Computed values

- tetragonal NbCo$_3$Al$_2$ in P4/mmm, tetragonal, Cd$_{\mathrm{Al}}$ defect, 1 in 8: r²SCAN+rVV10 substitutional energy 2.93 eV
- Chevrel-phase Mo$_3$S$_4$, Sb$_{\mathrm{Mo}}$ defect, 1 in 12: r²SCAN-L (remark: doubtful: it includes the strain energy of another functional's geometry) substitutional energy 3.52 eV
- triclinic LuAlNb$_2$O$_8$ in P1, triclinic, Ti$_{\mathrm{Nb}}$ defect (6-fold site), 1 in 6: N12 (remark: doubtful: it includes the strain energy of another functional's geometry) substitutional energy 2.02 eV
- orthorhombic HfTi$_2$GeO$_8$ in Pmm2, orthorhombic, Si$_{\mathrm{Ge}}$ defect, 1 in 4: DFT (PBEsol) substitutional energy -2.66 eV
- trigonal NbGaF$_6$ in P312, trigonal, W$_{\mathrm{Nb}}$ defect, 1 in 6: optB88-vdW (remark: doubtful: it includes the strain energy of another functional's geometry) substitutional energy 3.56 eV
- monoclinic ZrTaSn$_2$S$_8$ in P2/m, monoclinic, In$_{\mathrm{Sn}}$ defect (site 2 of 2), 1 in 4: rVV10 substitutional energy 0.19 eV
- monoclinic Nb$_2$CoSi$_2$ in C2/m, monoclinic, Fe$_{\mathrm{Co}}$ defect, 1 in 6: PET-OMat-S (machine-learned potential) substitutional energy 0.26 eV
- trigonal Nb$_5$WC$_3$ in P3m1, trigonal, Ta$_{\mathrm{W}}$ defect, 1 in 4: r²SCAN+SOC substitutional energy -1.03 eV
- triclinic LiMnPO$_5$ in P$\bar{1}$, triclinic, Ge$_{\mathrm{P}}$ defect, 1 in 4: r²SCAN+rVV10 substitutional energy 4.20 eV
- WZ InAs, Cd$_{\mathrm{In}}$ defect, 1 in 18: r²SCAN+rVV10 (remark: doubtful) substitutional energy 0.89 eV
- stannite-type Cu2HgSnTe4, Cr_Sn defect, 1 in 4: MACE-MPA-0 (machine-learned potential) substitutional energy 0.85 eV
- tetragonal Ta$_2$Se in P4/nmm, tetragonal, N$_{\mathrm{Se}}$ defect, 1 in 8: rev-vdW-DF2 (remark: doubtful: it includes the strain energy of another functional's geometry) substitutional energy -0.50 eV
- rhombohedral ScGaMgO$_4$ in R3m, rhombohedral, Li$_{\mathrm{Mg}}$ defect, 1 in 4: MACE-MPA-0 (machine-learned potential) substitutional energy 2.39 eV
- rhombohedral BaMgCu$_2$ in R$\bar{3}$m, rhombohedral, Ag$_{\mathrm{Mg}}$ defect, 1 in 8: DFT (PBEsol) substitutional energy -0.06 eV
- trigonal TaSi$_2$ in P3$_1$12, trigonal, Ga$_{\mathrm{Ta}}$ defect, 1 in 9: hybrid DFT (HSE06) (remark: doubtful: it includes the strain energy of another functional's geometry) substitutional energy 4.47 eV
- tetragonal TaAs in I4$_1$md, tetragonal, Ca$_{\mathrm{Ta}}$ defect, 1 in 18: PET-OMat-S (machine-learned potential) substitutional energy 0.60 eV
- trigonal Ba$_3$CaGe$_2$O$_8$ in P$\bar{3}$m1, trigonal, Se$_{\mathrm{O}}$ defect (2-fold site), 1 in 16: PBEsol+D3 (remark: doubtful: it includes the strain energy of another functional's geometry) substitutional energy 3.12 eV
- orthorhombic SrCaRu$_2$O$_6$ in Amm2, orthorhombic, P$_{\mathrm{O}}$ defect (site 2 of 4), 1 in 18: hybrid DFT (HSE06) substitutional energy 4.51 eV
- trigonal K$_2$PdF$_6$ in P$\bar{3}$m1, trigonal, Ni$_{\mathrm{Pd}}$ defect, 1 in 6: r²SCAN+rVV10 substitutional energy -1.33 eV
- tetragonal MgCo$_2$P$_2$ in I4/mmm, tetragonal, In$_{\mathrm{Mg}}$ defect, 1 in 5: DFT (r2SCAN) substitutional energy 2.09 eV
- monoclinic In$_7$NP$_6$ in Cm, monoclinic, S$_{\mathrm{P}}$ defect (site 3 of 3), 1 in 12: DFT (r2SCAN) substitutional energy -0.49 eV
- orthorhombic La$_2$Pt$_4$SnSi$_3$ in C222, orthorhombic, Ga$_{\mathrm{Si}}$ defect (5-fold site), 1 in 9: r²SCAN+rVV10 substitutional energy 0.14 eV
- wurtzite ZnSe in P6$_3$mc, hexagonal, Si$_{\mathrm{Zn}}$ defect, 1 in 18: PET-OMat-S (machine-learned potential) substitutional energy 2.56 eV
- monoclinic Sr$_{10}$Si$_{10}$O in C2/m, monoclinic, Ca$_{\mathrm{Sr}}$ defect (14-fold site), 1 in 20: r²SCAN+D3(BJ)+SOC (remark: doubtful: it includes the strain energy of another functional's geometry) substitutional energy -0.48 eV